Simulation summary

[r2SCAN meta-GGA] Hf3Rh2PdGaAl2 (Amm2): lattice constant a = 3.332 Å, lattice constant b = 12.49 Å, lattice constant c = 7.291 Å, density = 10.63 g/cm³, mean distance to the nearest neighbour = 2.648 Å, shortest distance between two atoms = 2.541 Å
[HSE06 hybrid DFT] ScHf2N3 (P-3m1), (10-10) surface, 11.0 Å film: density of states within about 0.2 eV of the Fermi level = 0.214 states/eV per atom